Calculations on the 151Eu Mössbauer parameters of EuWF6 (space group C2/m) with r2SCAN yield an isomer shift (IS) at the Eu site relative to EuF3 of -10.0 mm/s.

With r2SCAN, we obtain for the 151Eu Mössbauer parameters of EuCrAmSnO6 (space group F-43m) an isomer shift (IS) at the Eu site relative to EuF3 of -9.8 mm/s, a Eu quadrupole coupling constant of 0.14 mm/s, a V_zz(Eu) of 0.114 ×10²¹ V/m² and an electric field gradient asymmetry η at the europium nucleus of 0.00.

With r2SCAN, we obtain for the 151Eu Mössbauer parameters of Eu3WO6Cl3 (space group P63/m) an isomer shift (IS) at the Eu site relative to EuF3 of -0.4 mm/s.

With r2SCAN, we obtain for the 151Eu Mössbauer parameters of Eu2YbNbO6 (space group P21/c) an isomer shift (IS) at the Eu site relative to EuF3 of -9.5 mm/s, a Eu quadrupole coupling constant of -13.99 mm/s, a V_zz(Eu) of -11.1 ×10²¹ V/m² and an electric field gradient asymmetry η at the europium nucleus of 0.42.

With r2SCAN+rVV10, we obtain for the 151Eu Mössbauer parameters of CsRbEu2Sb2 (space group P4mm) an isomer shift (IS) at the Eu site relative to EuF3 of -9.5 mm/s, a Eu quadrupole coupling constant of 7.02 mm/s, a V_zz(Eu) of 5.58 ×10²¹ V/m² and an electric field gradient asymmetry η at the europium nucleus of 0.07.

Calculations on the 151Eu Mössbauer parameters of EuCo2Ga8 (space group Pbam) with r2SCAN yield an isomer shift (IS) at the Eu site relative to EuF3 of -9.2 mm/s, a Eu quadrupole coupling constant of -9.48 mm/s, a V_zz(Eu) of -7.54 ×10²¹ V/m² and an electric field gradient asymmetry η at the europium nucleus of 0.49.

With r2SCAN+rVV10, we obtain for the 151Eu Mössbauer parameters of CsEuZnSe3 (space group Cmcm) an isomer shift (IS) at the Eu site relative to EuF3 of -3.4 mm/s.

With r2SCAN+rVV10, we obtain for the 151Eu Mössbauer parameters of B2 EuTe an isomer shift (IS) at the Eu site relative to EuF3 of -12.1 mm/s and a Eu quadrupole coupling constant of 0.00 mm/s.

Calculations on the 151Eu Mössbauer parameters of Cs3Eu2Cl9 (space group P-3m1) with r2SCAN+rVV10 yield an isomer shift (IS) at the Eu site relative to EuF3 of 0.8 mm/s.

With r2SCAN, we obtain for the 151Eu Mössbauer parameters of EuIrIn4 (space group Pmma) an isomer shift (IS) at the Eu site relative to EuF3 of -9.7 mm/s, a Eu quadrupole coupling constant of -12.25 mm/s, a V_zz(Eu) of -9.74 ×10²¹ V/m² and an electric field gradient asymmetry η at the europium nucleus of 0.89.

With r2SCAN, we obtain for the 151Eu Mössbauer parameters of EuCuOSe (space group P4/nmm) an isomer shift (IS) at the Eu site relative to EuF3 of -1.9 mm/s.

Calculations on the 151Eu Mössbauer parameters of EuRuRhGe2 (space group I-4m2) with r2SCAN yield an isomer shift (IS) at the Eu site relative to EuF3 of -7.8 mm/s, a Eu quadrupole coupling constant of -18.11 mm/s, a V_zz(Eu) of -14.4 ×10²¹ V/m² and an electric field gradient asymmetry η at the europium nucleus of 0.00.

With r2SCAN, we obtain for the 151Eu Mössbauer parameters of Eu2Au3Al4Si2 (space group Cmmm) an isomer shift (IS) at the Eu site relative to EuF3 of -8.6 mm/s, a Eu quadrupole coupling constant of 6.55 mm/s, a V_zz(Eu) of 5.21 ×10²¹ V/m² and an electric field gradient asymmetry η at the europium nucleus of 0.01.

Calculations on the 151Eu Mössbauer parameters of EuScO3 (space group Pnma) with r2SCAN yield an isomer shift (IS) at the Eu site relative to EuF3 of 1.0 mm/s.

With r2SCAN+rVV10, we obtain for the 151Eu Mössbauer spectrum of RbEuHgSe3 (space group Cmcm) an isomer shift (IS) at the Eu site relative to EuF3 of -4.3 mm/s.

Calculations on the 151Eu Mössbauer spectrum of Eu(HF2)2 (space group Fddd) with r2SCAN yield an isomer shift (IS) at the Eu site relative to EuF3 of -15.6 mm/s, a Eu quadrupole coupling constant of 4.95 mm/s, a V_zz(Eu) of 3.94 ×10²¹ V/m² and an electric field gradient asymmetry η at the europium nucleus of 0.07.

Calculations on the 151Eu Mössbauer parameters of Na10EuSn12 (space group I-43m) with r2SCAN yield an isomer shift (IS) at the Eu site relative to EuF3 of -10.1 mm/s and a Eu quadrupole coupling constant of 0.00 mm/s.

With r2SCAN, we obtain for the 151Eu Mössbauer parameters of Eu6RuO12 (space group R-3) an isomer shift (IS) at the Eu site relative to EuF3 of 2.1 mm/s.

With r2SCAN, we obtain for the 151Eu Mössbauer parameters of EuPdSi3 (space group I4mm) an isomer shift (IS) at the Eu site relative to EuF3 of -9.2 mm/s, a Eu quadrupole coupling constant of 3.72 mm/s, a V_zz(Eu) of 2.96 ×10²¹ V/m² and an electric field gradient asymmetry η at the europium nucleus of 0.08.

With r2SCAN+rVV10, we obtain for the 151Eu Mössbauer parameters of EuOs4Sb12 (space group Im-3) an isomer shift (IS) at the Eu site relative to EuF3 of -12.0 mm/s and a Eu quadrupole coupling constant of 0.00 mm/s.

With r2SCAN, we obtain for the 151Eu Mössbauer parameters of SmEuCuS3 (space group Pnma) an isomer shift (IS) at the Eu site relative to EuF3 of -12.4 mm/s, a Eu quadrupole coupling constant of -4.39 mm/s, a V_zz(Eu) of -3.49 ×10²¹ V/m² and an electric field gradient asymmetry η at the europium nucleus of 0.34.

With r2SCAN, we obtain for the 151Eu Mössbauer parameters of EuMgSi (space group Pnma) an isomer shift (IS) at the Eu site relative to EuF3 of -8.1 mm/s, a Eu quadrupole coupling constant of 9.06 mm/s, a V_zz(Eu) of 7.21 ×10²¹ V/m² and an electric field gradient asymmetry η at the europium nucleus of 0.28.

Calculations on the 151Eu Mössbauer parameters of KEuP3O9 (space group P-6c2) with r2SCAN yield an isomer shift (IS) at the Eu site relative to EuF3 of -14.6 mm/s, a Eu quadrupole coupling constant of 0.56 mm/s, a V_zz(Eu) of 0.44 ×10²¹ V/m² and an electric field gradient asymmetry η at the europium nucleus of 0.00.

Calculations on the 151Eu Mössbauer parameters of Ca2EuSbO6 (space group Pc) with r2SCAN yield an isomer shift (IS) at the Eu site relative to EuF3 of 1.4 mm/s.